DFT results

HISS+SOC predicts that the Bi(Sb) defect (site 4 of 6) in Ga2Al2AsSb3 in Cm (1 in 18) has a calculated largest energy gap near the Fermi level of 0.208 eV and a calculated occupied-unoccupied gap of 0.208 eV.
Experimentally, undoped Mg3V2O8 (Cmce) has an optical gap of 3.85 eV (fundamental absorption boundary, optical absorption). DFT (PBEsol) predicts that the Ge(V) defect in magnesium orthovanadate (Mg3V2O8) in Cmce (1 in 4) has a calculated largest energy gap near the Fermi level of 3.040 eV and a calculated occupied-unoccupied gap of 0.000 eV.
r2SCAN meta-GGA gives the Va(Al)^{0} defect in RbAlS2 in Ama2 (48-atom cell) a calculated largest energy gap near the Fermi level of 2.348 eV and a calculated occupied-unoccupied gap of 0.118 eV.
DFT (PBEsol) predicts that Li3Ta3O8N in P1 (middle pair) has a calculated largest energy gap near the Fermi level of 2.976 eV and a calculated occupied-unoccupied gap of 2.976 eV.
HSE06 hybrid DFT gives the Ge(Bi) defect (site 2 of 2) in KNaBi2Ti4O12 in Amm2 (1 in 4) a calculated largest energy gap near the Fermi level of 1.873 eV, a calculated occupied-unoccupied gap of 1.873 eV, a net spin magnetic moment per cell of 1 Bohr magnetons and a largest atomic spin magnetic moment of 0.362 Bohr magnetons.
HSE06+D3(BJ) predicts that HfZrSSe3 in P2/m has a calculated largest energy gap near the Fermi level of 0.976 eV and a calculated occupied-unoccupied gap of 0.976 eV.
optB86b-vdW predicts that the Va(S)^{0} defect (site 2 of 2) in Zn7S3Te4 in Imm2 (28-atom cell) has a calculated largest energy gap near the Fermi level of 0.883 eV and a calculated occupied-unoccupied gap of 0.883 eV.
MS1 predicts that Pb substituting for Sn in Ga2SnI6 in R3 (1 in 4) has a calculated largest energy gap near the Fermi level of 2.190 eV and a calculated occupied-unoccupied gap of 2.190 eV.
HSE06 hybrid DFT predicts that MgZnSnO4 in Cm has a calculated largest energy gap near the Fermi level of 2.010 eV and a calculated occupied-unoccupied gap of 2.010 eV.
HSE06 hybrid DFT gives Ga substituting for Al in MnAlF5 in Cmcm (1 in 6) a calculated largest energy gap near the Fermi level of 5.487 eV, a calculated occupied-unoccupied gap of 5.487 eV, a net spin magnetic moment per cell of 30 Bohr magnetons and a largest atomic spin magnetic moment of 4.407 Bohr magnetons.
evGW@r2SCAN gives lithium hexafluorotitanate (Li2TiF6) in P4_2/mnm a calculated largest energy gap near the Fermi level of 11.41 eV and a calculated occupied-unoccupied gap of 11.41 eV.
In experiments on HgSe (F-43m), the band gap is 0.0 eV (zero-gap material). DD-r2SCANH predicts that cinnabar-type mercury(II) selenide has a calculated largest energy gap near the Fermi level of 1.141 eV and a calculated occupied-unoccupied gap of 1.141 eV.
In experiments on undoped CdSnO3 (ilmenite, R-3), the band gap is 3.07 eV. HSE06 hybrid DFT predicts that the Ge(O) defect in ilmenite cadmium metastannate in R-3 (1 in 24) has a calculated largest energy gap near the Fermi level of 1.965 eV and a calculated occupied-unoccupied gap of 0.557 eV.
Experiment gives HgS (P3221) a band gap of 2.1 eV (cinnabar (alpha), direct). LAK gives cinnabar (HgS) in P3221 a calculated largest energy gap near the Fermi level of 1.902 eV and a calculated occupied-unoccupied gap of 1.902 eV.
r2SCAN+rVV10 predicts that Li8PtO6 in R-3 has a calculated largest energy gap near the Fermi level of 2.680 eV and a calculated occupied-unoccupied gap of 2.680 eV.
r2SCAN meta-GGA predicts that the Bi(Pb) defect (site 2 of 7) in Pb7Se3Te4 in Cm (1 in 21) (remark: doubtful: the cells may differ in a second way, such as a distortion that only some of them made, so their differences needn't come from the stated change) has a calculated largest energy gap near the Fermi level of 0.618 eV.